With r2SCAN+rVV10, we obtain for the etch step (*Si)2(*SiF)SiF + F2(g) → (*Si)(*SiF)SiF2 + *SiF (F2 breaking the Si-Si back bond; biaxially strained by +2%) on dimerized Si(100)-(2×1) with one terminal Si-F bond per dimer atom (1.23 nm² cell) an outward surface dipole change per cell from before to after the step, with any gas-phase product removed of -0.08 e Å.